DFT results

| compound | space group | theory | conduction-band effective mass [m_0] |
|---|---|---|---|
| Mg8 O16 Si3 Sn1 | Pm, #6 | DFT-PBEsol | 0.52 |